NO adsorbed on aminated monoclinic HfO2(001), with 3.8 bridging NH2 and 3.8 bridging OH per nm², coverage 0.95 per nm², intact
functional: ωB97M-V//r2SCAN+rVV10
remark: not checked against measurements; the surface is metastable, as it has a lower form
adsorption energy (negative if bound): -0.31 eV

Cl diffusion along the coincidence interface of Ir(111) with bcc Ta(110), matched at 6:5 surface cells, rotated by 19.5°, Ta strained by 0.8% and -1.3%
functional: r2SCAN meta-GGA
remark: this method missed its lab check; an idealized interface; metastable, as the host can rebuild around the defect
activation energy including any defect formation (along [-101]): 2.87 eV
activation energy including any defect formation (along [1-21]): 3.15 eV
activation energy in the easiest direction minus the bulk's: -0.32 eV
activation energy in the easiest direction minus the bulk's, plus the segregation energy: -2.06 eV

Si$_{0.5}$Ge$_{0.5}$(100)-(2×1) with the single dangling bond of every dimer atom passivated by H, band of the symmetric Hf-N stretch of N bonded to two C and Hf (mixed with the rock of CH3 bonded to N; symmetric N-C stretch of CH3 bonded to N; one mode per cell) at the reacting site after the step Si-H* + Hf(NMe2)4 → Si-Hf(NMe2)3* + HNMe2, 1.2 nm² cell
functional: rev-vdW-DF2
remark: one random arrangement of the alloy; the product may have lower forms
mean length of the stretching bonds: 2.020 Å

tetragonal molybdenum silicide MoSi$_2$ (space group I4/mmm, tetragonal), 0.2 at.% excess Mo
functional: r2SCAN + transition-state theory with r2SCAN vibrations
remark: this method missed its lab check on diffusion in compounds; may not be converged with the cell's size; a lower path may exist
Arrhenius activation energy at 300 °C of the net-transport (not tracer) diffusivity of whole formula units (in the basal plane): 1.50 eV
log10 of the net-transport (not tracer) diffusivity of whole formula units in cm²/s at 100 °C (in the basal plane): -23.6
log10 of the net-transport (not tracer) diffusivity of whole formula units in cm²/s at 300 °C (in the basal plane): -16.4
log10 of the net-transport (not tracer) diffusivity of whole formula units in cm²/s at 400 °C (in the basal plane): -14.5
prefactor of the net-transport (not tracer) diffusivity of whole formula units (in the basal plane): 0.0005 cm²/s
activation volume of the net-transport (not tracer) diffusivity of whole formula units (in the basal plane): 0.59 atomic volumes

hafnium zirconium oxide HfZrO$_4$ (space group Pc, monoclinic), Sr-Sr pair ($\mathrm{Sr_{Hf}}$–$\mathrm{Sr_{Hf}}$), polar orthorhombic phase, Hf and Zr in alternate (001) planes, charge -1, spin 1/2, about C1 symmetry, nucleus: Zr with 7 O at 2.03 to 2.38 Å, 2.11 Å from the atom with the most spin
functional: HSE06 hybrid DFT
remark: this charge is never the stable one; the isotropic part is numerically unsure by about 3 MHz; the isotropic part lacks core polarization
principal ⁹¹Zr hyperfine value (smallest in size): 13.5 MHz
principal ⁹¹Zr hyperfine value (middle in size): 14.2 MHz
principal ⁹¹Zr hyperfine value (largest in size): 16.3 MHz

bixbyite In$_2$O$_3$, Ga-C pair ($\mathrm{Ga_{In}}$–$\mathrm{C_{O}}$), charge +3, spin 1/2, on the In site with 6 O at a mean 2.19 Å, about C1 symmetry, nucleus: In with 5 O at 2.09 to 2.31 Å, 3.4 Å from the atom with the most spin
functional: DD-PBE0 on HSE06 geometries
remark: probably depends on the cell's size; the isotropic part lacks core polarization
isotropic ¹¹⁵In hyperfine coupling a: 242 MHz
axial ¹¹⁵In hyperfine coupling b (A∥ = a + 2b): 1.06 MHz

B1 MgO, Au diffusing interstitially, path: the lowest for long-range travel, charge +1
functional: r2SCAN meta-GGA
remark: not checked against measurements
migration barrier: 0.42 eV
migration volume (positive if pressure raises the barrier): 0.4 Å³
slope of the migration barrier with tensile biaxial strain in the (001) plane (minimum over orientations): -30 meV/%
slope of the migration barrier with tensile biaxial strain in the (001) plane (maximum over orientations): 42 meV/%
slope of the migration barrier with tensile strain under uniaxial stress along [110] (minimum over orientations): -16 meV/%
slope of the migration barrier with tensile strain under uniaxial stress along [110] (maximum over orientations): 41 meV/%

amorphous In-Ga oxide (In:Ga = 2:1), nearest metal to an H on metal at an O vacancy holding one H (charge +1)
functional: r2SCAN ΔSCF
remark: not checked against measurements; a learned potential made the glass; some sites include a lasting rearrangement of the glass
scatter (1σ) of the core-level In 3d binding-energy shift (over 10 sites where that is In): 0.24 eV

molybdenite (MoS$_2$) (space group P6$_3$/mmc, hexagonal), Re-C pair ($\mathrm{Re_{Mo}}$–$\mathrm{C_{S}}$), 2H polytype, at the measured lattice, charge +1, Cs symmetry, local vibrational mode: the highest of 3
functional: HSE06 hybrid DFT
harmonic wavenumber: 648 cm-1

α-GaN, Cd-Cd pair ($\mathrm{Cd_{Ga}}$–$\mathrm{Cd_{Ga}}$), charge -1, spin 1/2, about Cs symmetry, nucleus: Ga with 4 N at 1.92 to 1.96 Å, 4.59 Å from the atom with the most spin, mean of 2 alike
functional: r2SCAN on HSE06 geometries
quadrupole coupling eQVzz/h of ⁶⁹Ga: -8.39 MHz
net spin on the atom (in its Voronoi cell): 0.000 electrons

β-Ga$_2$O$_3$ (010) surface without adsorbates, Si atom (bonded to 3 C and N) of intact adsorbed SiMe3(NMe2), coverage 0.73 per nm²
functional: r2SCAN ΔSCF on r2SCAN+rVV10 geometries
remark: its lab check passed, but had no case like this; the surface is metastable, as it has a lower form
core-level Si 2p3/2 binding energy (from the vacuum level of the adsorbate-free surface, calibrated to one measured line): 106.92 eV

O/W(110) (2×1), 0.5 ML in threefold hollow sites, band of the antisymmetric W-O stretch of O bonded to Si and three W (the higher in wavenumber of 2 such; one mode per cell) at the reacting site after the step SiMe3(NMe2) → SiMe3* + NMe2*, 1.1 nm² cell
functional: r2SCAN+rVV10
remark: such values missed their lab check in r2SCAN+rVV10; the product may have lower forms
harmonic wavenumber: 441 cm-1
harmonic wavenumber with D in place of H: 426 cm-1

otherwise hydrogen-terminated Si(110) surface, band of the bend of SiH bonded to three Si (mixed with the bend of H bonded to Ge and Si; 2 modes per cell) at the reacting site after the step GeH3* → GeH* + H2(g) (at two bonded surface atoms (Si-GeH3 and Si-H)), 1.3 nm² cell
functional: r2SCAN+rVV10
remark: not checked against measurements; the product may have lower forms
infrared intensity (per cell, field normal to the surface): 1.2 km/mol

monoclinic ZrO$_2$ (space group P2$_1$/c, monoclinic), Li at the Zr position, charge -1, C1 symmetry, local vibrational mode: the only one, mainly a stretch of O-O
functional: RPBE at r2SCAN's lattice
remark: its lab check passed, but had no case like this
harmonic wavenumber: 839 cm-1

orthorhombic-phase (100) Hf$_{0.5}$Zr$_{0.5}$O$_2$ on top of a-SiO$_2$, O atom (bonded to 1 Zr at 2.05 Å, 2 Hf at 2.08 to 2.20 Å and 1 La at 2.73 Å; bonded to the added La; 2.8 Å into the orthorhombic Hf0.5Zr0.5O2 from the interface) at an O vacancy with 2 La in place of Zr and Hf beside it (charge 0; 0.8 Å into the orthorhombic Hf0.5Zr0.5O2 from the interface) in a stack
functional: r2SCAN ΔSCF on HSE06 geometries
remark: atoms' shifts narrowly missed their lab check; one small model of the interface; the alloy is an ordered stand-in
core-level O 1s binding-energy shift (relative to the mean line inside the orthorhombic Hf0.5Zr0.5O2 without the defect): -0.22 eV

amorphous In-Zn oxide (In:Zn = 2:1), O atom (of a hydroxyl; neighbours Zn at 1.91 Å (which has 4 O), In at 2.30 Å (6 O); H at 0.976 Å; 0.98 Å from the defect) at interstitial H (charge +1; as a hydroxyl; nearest metals Zn at 2.4 Å, In at 2.6 Å, In at 2.8 Å, In at 2.9 Å and In at 3.0 Å), 1 eV broadening, energy scale calibrated to ZnO's measured peak
functional: r2SCAN with a full core hole
remark: such values missed their lab check; a learned potential made the glass; the structure isn't a minimum in HSE06
onset of the O K-edge absorption (where the cross-section reaches 0.25 Mb): 532.90 eV
centroid of the O K-edge absorption (over 528 to 548 eV): 539.30 eV
peak energy of the O K-edge absorption (1st of 2 peaks): 537.3 eV
peak energy of the O K-edge absorption (2nd of 2 peaks): 539.7 eV

ScF3(100) at its fivefold site, ligand transfer F* + GeCl4 → Cl* + GeFCl3, which hands Cl to a top Sc atom (originally bonded to 5 F), 1.62 nm² cell
functional: transition-state theory on rev-vdW-DF2//r2SCAN+rVV10
remark: r2SCAN+rVV10 missed its lab check on barriers; the products lie above the transition state
log10 of the rate of crossing the barrier in s⁻¹ (from the gas at 1 Torr, per free site, 150 °C): -0.3
log10 of the rate of crossing the barrier in s⁻¹ (from the gas at 1 Torr, per free site, 250 °C): -0.2
log10 of the rate of crossing the barrier in s⁻¹ (from the gas at 1 Torr, per free site, 350 °C): -0.1
log10 of the rate constant of crossing the barrier in s⁻¹ (from the adsorbed state, 150 °C): 7.9
log10 of the rate constant of crossing the barrier in s⁻¹ (from the adsorbed state, 250 °C): 8.8
log10 of the rate constant of crossing the barrier in s⁻¹ (from the adsorbed state, 350 °C): 9.5

α-cristobalite SiO$_2$(101) surface with 4.9 single silanol groups per nm², band of the bend of OH bonded to Si (mixed with the rock of CH3 bonded to C; the higher in wavenumber of 2 such; one mode per cell) at the reacting site after the step O-HfCl3* + tBuOH → O-HfCl2(OtBu)* + HCl (earlier: HfCl4 binds at O-H and loses Cl as HCl), 1.6 nm² cell
functional: r2SCAN+rVV10
remark: the product may have lower forms
share of the named motion in the band: 58 %

amorphous In-Ga-O with In:Ga = 1:5, In atom (with a share of the trapped electrons; neighbours O at 2.11, 2.19, 2.24 and 2.30 Å; nearest metal Ga at 2.62 Å; 3.51 Å from the defect) at an O vacancy holding one H (charge -1; as H on metal; the missing O was bonded to 3 Ga; nearest metals Ga at 1.9 Å, Ga at 2.1 Å, Ga at 2.2 Å, Ga at 3.2 Å and Ga at 3.3 Å)
functional: r2SCAN meta-GGA
remark: not checked against measurements; a learned potential made the glass; metals trap two of the electrons, and in HSE06 such forms are almost never as stable as charge +1; without the cell's charged background, about 0.2 eV higher per unit of positive charge; with the core hole its sign may differ
initial-state In 1s binding-energy shift (relative to its element's mean in the defect-free film): -0.33 eV
initial-state In 1s binding-energy shift (relative to the same atom without the defect): -0.54 eV

reaction Hf(CH3)2Cp2* + H* → Hf(CH3)2(Cp)* + CpH* on Si-terminated HfSi(210) (axes b < c < a)
functional: harmonic transition-state theory on optB88-vdW//rev-vdW-DF2
remark: the same calculation in rev-vdW-DF2 missed its lab check on barriers; only an estimate, as no saddle converged
log10 of the forward rate constant in s⁻¹ (200 °C, per site at unit coverages): 2.0
log10 of the forward rate constant in s⁻¹ (300 °C, per site at unit coverages): 3.8
log10 of the forward rate constant in s⁻¹ (400 °C, per site at unit coverages): 5.1
log10 of the backward rate constant in s⁻¹ (300 °C, per site at unit coverages): 2.0

cubic BAs (space group F-43m), Ir on B's site
functional: DD-RSH-CAM
remark: spin-orbit coupling matters here, and is left out; less sure for a partly filled d or f shell; a charge may not be stable
transition level above valence band (+2/+1): 0.12 eV
transition level below conduction band (+2/+1): 1.67 eV

reaction of the HF$_2$⁻ anion with Sn(OH)$_2$F–OSn(OH)$_3$ (model compound for SnO$_2$) that cleaves the Sn–O linkage in water, 3 further explicit waters, etchant at 1 mol/L, an alternative to the lowest path found, a path on which the metal first binds the new group
functional: ωB97M-V/SMD//B3LYP-D4
remark: this method missed its lab check; the metal has fewer neighbors than in many solids, so may react far more easily than its film; the metal may hold too few waters; ωB97M-V's barriers on metals are below measured ones; forms with a further bridge, which can be much lower, were left out
Gibbs energy barrier at 25 °C (largest rise from the reactants or any minimum reached first): 78.0 kJ/mol

substitutional C on Si sites at the (101) twin boundary of C54-TiSi$_2$, one solute atom per 0.80 nm², with a the shortest axis and c the longest
functional: r2SCAN meta-GGA
remark: not checked against measurements; the host has moments that may be an artifact
free-surface segregation energy from its most stable form, off the lattice sites beside an empty Si site, in bulk TiSi2 (negative if bound) (solute at its most stable site on either fracture surface): -2.58 eV

clean GaAs(001)-c(4×4)α, reaction GaCl(g) → GaCl* (adsorption of a growth species), 1.28 nm² cell
functional: rev-vdW-DF2//r2SCAN+rVV10
remark: not checked against measurements; a bond of the slab itself opens
adsorption energy (negative if bound): -1.07 eV

reactant complex of the gas-phase protolysis TaH2Cp2Cl + HCl → TaHCp2Cl2 + H2, singlet
functional: ωB97X-D3(BJ)
entropy at 298 K and 1 bar relative to the separated reactants: -124.4 J/(mol K)
total Hirshfeld charge on the first reactant's atoms: 0.09 e

bilayer of GaSe-type GaInS2 (S-In-Ga-S from the bottom) on SnSe2 midway between AbC AbbA and AbC BccB stacking, sites lettered from the bottom, anions in capitals, strained to a common lattice
functional: optB86b-vdW
remark: not checked against measurements
electrostatic potential step (vacuum above minus below): 277.7 mV

LaF$_3$(0001), ligand transfer F* + AlCl(CH3)2 → CH3* + AlFCl(CH3), which hands CH3 to a top La atom (originally bonded to 9 F; already with 1 CH3 in place of as many F), 1.33 nm² cell
functional: rev-vdW-DF2//r2SCAN+rVV10
remark: r2SCAN+rVV10 missed its lab check on barriers; a higher saddle may lie on the way; a lower path may exist; the ligand ends on another atom
overall barrier (largest rise from any state to a later one, desorption included): 2.53 eV

H$_2$(a) → 2 H(a) over Ir(111) predosed with I to 5.8 atoms/nm², 1.03 nm² cell
functional: rev-vdW-DF2
remark: this method missed its lab check on clean surfaces' barriers; an adsorbed state may be short-lived; only a state on top of the layer, and a chemisorbed one may have been missed; no saddle, as the path falls straight to the products; the top lies below the separated reactants or products
energy of the proposed path's top above the adsorbed reactant: -0.04 eV

perovskite SrTiO3 with 6 Ba for Sr and 6 Zr for Ti in 8 formula units, one quasi-random cell, stress-free, space group Cm, pseudocubic axes a ≤ b ≤ c
functional: PBEsol on r2SCAN+rVV10 geometries
remark: not checked against measurements
mean Born effective charge of O along a: -2.98 e
mean Born effective charge of O along b: -2.98 e
mean Born effective charge of O along c: -2.84 e

reaction of the silicon oxynitride model cluster SiF$_3$-OSi(NH$_2$)$_3$ with H$_3$PO$_4$ in water to break the Si–O bond, 3 further explicit waters, etchant at 1 mol/L, associative path
functional: r2SCAN-D4/SMD//B3LYP-D4
remark: this method missed its lab check
Gibbs energy barrier at 25 °C (largest rise from the reactants or any minimum reached first): 28.0 kJ/mol
log10 of the Eyring rate per bond in s⁻¹ (25 °C, 1 mol/L of etchant): 7.9

one additional N atom incorporated in an amorphous Ru$_{72}$B$_{28}$ matrix, in one cell, at the highest saddle of the easiest endless path, with nearby atoms Ru 1.88, Ru 1.90, Ru 1.93, Ru 1.97, Ru 2.32 Å away
functional: r2SCAN meta-GGA
remark: a learned potential made the glass
Bader charge of N: -0.97 e
rough partial volume of N: 9.5 Å³
largest displacement of a host atom (one of B): 0.77 Å

zinc-blende AlAs (space group F-43m), interstitial F, charge -1
functional: r2SCAN meta-GGA
distance from F to Al (the 2 nearest Al): 1.96 Å
stretching force constant between F and Al (the 2 nearest Al): 1.3 eV/Å²
distance from F to Al (the 3rd to 4th nearest Al): 2.62 Å
stretching force constant between F and Al (the 3rd to 4th nearest Al): -1.0 eV/Å²
distance from F to As (the nearest As): 2.78 Å
stretching force constant between F and As (the nearest As): 3.4 eV/Å²